First-principles data

According to LDA, a sheet of monoclinic WTa₂S₆ (Cm) (layer number N = 1) has a workfunction of 6.13 eV.
According to r2SCAN+rVV10, rhombohedral CuIr(11-20) (R-3m) (8.0 Å thick) has a workfunction of 4.68 eV.
At the PBE level, tetragonal Mo₂W(001) (I4/mmm) (4.7 Å thick) shows a workfunction of 3.97 eV.
At the LDA level, hexagonal SnMg₃(0001) (P6₃/mmc) (7.7 Å thick) shows a workfunction of 3.77 eV.
At the PBE level, the (101) surface of L10 NiFe (P4/mmm) (10.3 Å film) shows a workfunction of 4.86 eV.
According to PBEsol, CaF2-type nickel disilicide(111) (12.4 Å thick) has a workfunction of 4.59 eV. Experimentally, NiSi2 (Fm-3m) has a work function of 5.03 eV.
At the r2SCAN level, neutral Ga_Se in a sheet of gallium selenide (GaSe) (supercell size: 36 atoms) (remark: doubtful) shows a workfunction of 5.04 eV.
According to LDA, the (10-10) surface of Nb2GaC (P63/mmc) (10.7 Å film) has a workfunction of 4.30 eV.
At the optB88-vdW level, MnP-type platinum silicide(001) (5.9 Å thick) shows a workfunction of 4.86 eV. In experiments on PtSi (Pnma), the work function is 4.97 eV.
According to PBE+D3(BJ), a sheet of TiSnSe4 (P2/m) (1 layer) has a workfunction of 5.72 eV.
At the PBEsol level, tetragonal Hg₂Mg(110) (I4/mmm) (11.1 Å thick) shows a workfunction of 3.43 eV.
According to PBE, the (100) surface of LaPd2Ge2 (I4/mmm) (6.5 Å film) has a workfunction of 3.63 eV.
According to r2SCAN, tetragonal Al₅Cu₄Fe(101) (P4/mmm) (8.6 Å thick) (remark: doubtful) has a workfunction of 4.50 eV.
At the r2SCAN level, tetragonal InNi₂La₂(100) (P4/mbm) (11.3 Å thick) shows a workfunction of 2.58 eV.
At the PBEsol level, hexagonal PtMn₃(0001) (P6₃/mmc) (5.9 Å thick) (remark: doubtful) shows a workfunction of 5.33 eV.
At the PBE level, tetragonal Ni₂FeBe(110) (P4/mmm) (5.4 Å thick) shows a workfunction of 4.76 eV.
According to PBEsol, a (10-10)-oriented surface of hexagonal tungsten mononitride (WN) (P6₃/mmc) (4.9 Å thick) has a workfunction of 4.87 eV. Experiment gives WN (phase not stated) a work function of 5 eV.
At the vdW-DF-cx level, a sheet of PbSnSe3 (R3m) (3 layers) (remark: doubtful) shows a workfunction of 5.84 eV.
At the r2SCAN+D3(BJ) level, a (110)-oriented surface of β-brass (ZnCu) (6.3 Å thick) shows a workfunction of 4.74 eV.
According to PBE, the (100) surface of IrCo6 (C2/m) (8.2 Å film) has a workfunction of 4.33 eV.
According to PBE, rhombohedral CuCoSi₄(11-20) (R-3m) (3.9 Å thick) has a workfunction of 4.55 eV.
According to r2SCAN, the (001) surface of Ru2GaBi (P21) (15.2 Å film) has a workfunction of 4.29 eV.
According to PBEsol, trigonal magnesium bismuthide(11-20) (9.3 Å thick) has a workfunction of 4.10 eV.
According to PBEsol, a (001)-oriented surface of cubic manganese disulfide (MnS₂) (Pa-3) (8.2 Å thick) (remark: doubtful) has a workfunction of 4.74 eV.
According to PBE, a (110) film of Rh (about 13 Å thick, with Ni for the outermost Rh) (remark: doubtful) has a workfunction of 4.70 eV.
According to PBE, the (11-20) surface of Cd2SSe (R-3m) (6.0 Å film) has a workfunction of 5.03 eV.
At the PBEsol level, orthorhombic platinum monogermanide(010) (3.7 Å thick) shows a workfunction of 4.97 eV.
According to PBE, the (001) surface of CrB (Cmcm) (7.3 Å film) (remark: doubtful) has a workfunction of 4.60 eV. Experiment gives CrB (Cmcm) a work function of 3.03 eV (298 K).
At the LDA level, cubic WHf(110) (Pm-3m) (7.0 Å thick) shows a workfunction of 4.81 eV.
At the PBEsol level, orthorhombic Nb₂AsP(100) (Imm2) (10.1 Å thick) shows a workfunction of 4.63 eV.
At the r2SCAN level, the (001) surface of MoSi2-type Hf2Cu (I4/mmm) (22.0 Å film) shows a workfunction of 3.86 eV.
According to PBEsol, hexagonal Cu₂AgCo(11-20) (P-6m2) (7.8 Å thick) has a workfunction of 4.42 eV.